First-principles data

orthorhombic ZnSiN₂; a learned potential, quasi-harmonic to first order, on a structure that the potential relaxed and DFT didn't; mean linear thermal expansion at 300 K by a learned potential: 3.9 10⁻⁶/K; mean linear thermal expansion from 300 to 1000 K by a learned potential: 5.5 10⁻⁶/K; mean Grüneisen parameter at 300 K by a learned potential: 0.97; thermal pressure coefficient at 300 K by a learned potential: 2.45 MPa/K; thermal expansion along a at 300 K by a learned potential: 3.2 10⁻⁶/K; thermal expansion along b at 300 K by a learned potential: 5.2 10⁻⁶/K
Pr₅Co₂B₆ (space group R3̄m); r²SCAN; density: 6.80 g/cm³; energy above competing phases: 12 meV/atom; states at Fermi level: 0.28 per eV per atom
Pt₅TlP (space group P4/mmm); r²SCAN; ratio of the second-greatest to the greatest of the three principal plasma energies: 0.82; share of sunlight that a flat surface absorbs: 41 %; transmittance of daylight through a film 10 nm thick: 16 %; plasmonic quality −ε1/ε2 at 633 nm: 0.00; reflectance at 633 nm: 58 %; contrast of the reflectance between polarisations at 633 nm: 6 points
Y₄SbSe₃ (space group R3̄m); r²SCAN; formation energy: -1.85 eV/atom
GeSb₄S₄ (space group P3̄m1); r2SCAN+D4 (remark: only rough, in a semimetal); ratio of the second-greatest to the greatest of the three principal plasma energies: 1
Pd₂Ag₂Al (space group I4/mmm); r2SCAN, from the Fermi surface; mean plasma frequency: 6.70 eV
Na₂HgGeO₄ (space group I4̄); r²SCAN; volume: 14.8 Å³/atom
Zr₃SnO₈ (space group P1); G0W0 with spin-orbit coupling; calculated band gap: 5.50 eV
Na₂SrSn₄ (space group C2/c); r²SCAN; magnetic moment: 0.00 μB/atom
MgZr₅Ru₆ (space group Immm); r²SCAN; calculated band gap: 0.00 eV
Zn₂GeTe₄ (space group I4̄2m); r²SCAN; volume: 31.0 Å³/atom
Tb₃Ni₁₃B₂ (space group P6/mmm); r2SCAN+rVV10; formation energy: -0.42 eV/atom
LuCo₃Be₂ (space group P6/mmm); r2SCAN, for the best-conducting or the mean polarisation; energy of the lowest plasmon for the best-conducting or the mean polarisation: 7.50 eV
(213)-oriented Cu₂BeSnTe₄ surface (space group I4̄); r2SCAN+rVV10 (remark: may be polar); surface energy: 0.56 J/m2
Ta₆W₅Os (space group Immm); r2SCAN+rVV10; magnetic moment: 0.00 μB/atom
Hf3Fe8Ga (space group P3m1); r²SCAN; magnetic moment: 1.27 μB/atom